Calculated properties

LaSmMn₂Ga₂ in P4mm, SL with (m, n) = (1, 1) | SevenNet-l3i5 (machine-learned potential) | heat of formation -0.23 eV/atom
ordered Zn₀.₅Cd₀.₅TiO₃ in R3, SL with (m, n) = (1, 1) | RPA@r²SCAN | heat of formation -2.51 eV/atom
LuNiAl₂ in Cmcm | DFT-r2SCAN | heat of formation -0.69 eV/atom
Cu3In in P63/mmc | SevenNet-0 (machine-learned potential) | heat of formation 0.01 eV/atom
KGaS₂ in C2 | DFT-r2SCAN | heat of formation -1.17 eV/atom
Rh6FeIr in P-3m1, 2 + 2 superlattice | MACE-MPA-0 (machine-learned potential) | heat of formation -0.02 eV/atom
PdPtAuZn in P4/mmm, 2 + 2 superlattice | DFT-HSE06 | heat of formation -0.40 eV/atom
Cu₂SnSb in P6̄m2 | DFT-PBEsol | heat of formation -0.05 eV/atom
BaSrHgSn in P4/mmm, SL with (m, n) = (1, 1) | DFT-PBEsol | heat of formation -0.62 eV/atom
Ta2Te2Se3S3 in C2, 2 + 2 superlattice | DFT-HSE06 | heat of formation -0.50 eV/atom
V₂FeRu in Pmma, SL with (m, n) = (2, 2) | DFT-PBEsol | heat of formation -0.20 eV/atom
CaPbCu₄O₆ in Pmm2, SL with (m, n) = (1, 1) | DFT (LDA) (remark: doubtful: it includes the strain energy of another functional's geometry) | heat of formation -1.18 eV/atom
Ba₂SrMgSe₂S₂ in P2/m, SL with (m, n) = (2, 2) | MACE-MPA-0 (machine-learned potential) | heat of formation -1.79 eV/atom
NbAsP in Cm | N12 | heat of formation -0.74 eV/atom
BaSr₂SnO in P4/mmm | WC (remark: doubtful: it includes the strain energy of another functional's geometry) | heat of formation -1.51 eV/atom
TaTiSi in P4/mbm, SL with (m, n) = (1, 1) | DFT-HSE06 | heat of formation -0.74 eV/atom